* gaseous Hf(CF3)Cl3⁺, doublet, rearranged, cation of: trichloro(trifluoromethyl)hafnium: ωB97X-D3(BJ) zero-point energy 0.429 eV, lowest harmonic wavenumber 32 cm-1, highest harmonic wavenumber 1416 cm-1
* gaseous Sr(C5Me5)2, name: bis(pentamethylcyclopentadienyl)strontium: ωB97X-D3(BJ) zero-point energy 12.072 eV
* gaseous ClF4⁺, singlet, cation of: chlorine tetrafluoride: ωB97X-D3(BJ) zero-point energy 0.340 eV, lowest harmonic wavenumber 206 cm-1, highest harmonic wavenumber 888 cm-1
* gaseous SH(NEt2), name: (diethylamido)hydridosulfur: ωB97X-D3(BJ) zero-point energy 4.070 eV